DFT results

According to r²SCAN+rVV10, a sheet of HfSn2S4Se2 in C2/m (1 layer) has an IP of 6.33 eV.
According to r2SCAN, the (001) facet of tolovkite (IrSbS) (15.1 Å film) has an IP of 5.13 eV.
According to r2SCAN, the (010) facet of monoclinic B4PAs2Sb in #8 (6.8 Å film) has an IP of 5.46 eV.
At the HSEsol level, a sheet of HfSnPtSe6 shows an IP of 6.31 eV.
At the HISS level, the (100) facet of monoclinic YSc2N3 in #11 (5.6 Å film) shows an IP of 3.47 eV.
At the r2SCAN level, the (110) surface of CaNbO4 in P-1 (11.2 Å film) shows an IP of 6.21 eV.
According to HSEsol, the (010) facet of monoclinic HgZn2Te3 in #9 (13.2 Å film) has an IP of 5.58 eV.
According to HISS, the (010) surface of MgMnF4 in C2/c (10.8 Å film) has an IP of 8.54 eV.
At the HISS level, the (11-20) surface of Al2B3P4As in R3m (6.9 Å film) shows an IP of 6.16 eV.
At the r²SCAN+rVV10 level, the (001) facet of orthorhombic LaCrS3 in #62 (13.0 Å film) shows an IP of 4.84 eV.
At the r²SCAN+D3(BJ) level, the (001) surface of YBiO4 in P2/c (5.4 Å film) shows an IP of 7.54 eV.
At the HISS+SOC level, the (001) surface of PtS2 in Fd-3m (12.5 Å film) shows an IP of 6.41 eV.